First-principles data

Calculations on Cu<sub>3</sub>SbS<sub>4</sub> (space group P-43m) (P-43m order) with BLYP yield a calculated electronic band gap of 0.00 eV. Measurements on Cu3SbS4 (famatinite, I-42m) find a band gap of 0.74 eV (298 K). With r2SCAN, we obtain for CuHSe (space group Ama2) an E<sub>f</sub> of -0.04 eV atom⁻¹. Calculations on PdAg2Cu3Sn6 (space group P3m1) (+2% uniaxial strain along [0001]) with PET-OMAD-S (machine-learned potential) yield an E<sub>strained</sub> − E<sub>unstrained</sub> of 2.306 meV/atom and a σ (uniaxial, tension positive) of 1.804 GPa. With WC, we obtain for PbGa<sub>2</sub> (space group I4/mmm) (remark: doubtful) a mean carrier speed at the Fermi energy of 12.58 10⁵ m/s.